Computed values

NaCl (sodium chloride) (Fm$\bar{3}$m), tensile axis ∥ [100], all other σ$_{ij}$ = 0
functional: r²SCAN
transverse strain (along [010], at 1% tensile strain): -0.2 %
transverse strain (along [010], at 2.5% tensile strain): -0.4 %
transverse strain (along [010], at 5% tensile strain): -0.7 %
transverse strain (along [010], at 7.5% tensile strain): -1.0 %
transverse strain (along [010], at 8.1% tensile strain): -1.1 %
transverse strain (along [010], at 8.8% tensile strain): -1.1 %